{"formula": "ordered Sn0.5Ge0.5O2", "sg": "Cmmm", "xc": "r2SCAN", "net magnetic moment μ [Bohr magnetons per atom]": 0.00}
{"formula": "YPt4", "sg": "Imma", "case": "gap: HSE06", "xc": "r²SCAN, with independent particles", "thickness needed to block 193 nm light to OD 3 [nm]": 52, "n_film(193 nm)": 1.58, "extinction coefficient κ of the film at a wavelength of 193 nm": 2.08}
{"formula": "TlAgCdTe3", "sg": "Cm", "case": "temperature: 300", "xc": "HSE06", "κL along c at room temperature (HSE06, phonon BTE) [W/m-K]": 1.85}
{"formula": "AgAlSiSe4", "sg": "I-4", "xc": "r²SCAN+rVV10", "crystal density [g/cm³]": 4.55, "E_hull (compound itself excluded from the hull) [meV atom⁻¹]": 6, "cohesive energy [eV per atom]": 3.84}
{"formula": "CrB-type PrNi", "xc": "r2SCAN", "width of the hyperbolic energy window [eV]": 0.00, "chroma C*": 2, "L*": 81, "CIE a*": -2, "CIELAB yellow-blue coordinate b*": 0.0, "lowest principal plasma energy [eV]": 3.25}
{"formula": "NiGeF6", "sg": "R-3", "xc": "r2SCAN", "net magnetic moment μ [Bohr magnetons per atom]": 0.00}
{"formula": "BaSnF6", "sg": "R-3", "xc": "HSE06", "calculated E_gap [eV]": 7.87}
{"formula": "CuMnHfS4(001) surface", "sg": "Imma", "xc": "r2SCAN", "electron work function [eV]": 5.61}